First-principles data

hexagonal GeSiC2 in P-6m2 by GLLB-SC => calculated smallest direct gap 3.380 eV
In7AlP7As in Pm, +0.5% biaxial strain in the (001) plane by r²SCAN => calculated smallest direct gap 1.047 eV
orthorhombic AsGaS2Te in Imm2, same cell size and shape as SbGaS2Te by GGA-PBEsol (remark: doubtful: the gap is so narrow that the bands may be crossed or inverted) => calculated smallest direct gap 0.155 eV
trigonal MgCd3Zn2S6 in P3m1, (0001) in-plane biaxial strain of +2%, no out-of-plane cell relaxation by GGA-PBE => calculated smallest direct gap 1.373 eV
hexagonal PbSi4C7 in P-6, P = 3 GPa by GW (G₀W₀@PBE) => calculated smallest direct gap 0.426 eV
hexagonal LuGaO3 in P63/mmc, +2.25% [0001]/[11-20] shear strain by GGA-PBEsol => calculated smallest direct gap 2.400 eV
trigonal WMoSe2Te2 in P3m1, -0.75% uniaxial strain parallel to [11-20] by GW (G₀W₀@PBE) => calculated smallest direct gap 1.555 eV
cubic CsO4Cl, under biaxial strain of +3.6% in the (111) plane by GW (G₀W₀@PBE) => calculated smallest direct gap 8.432 eV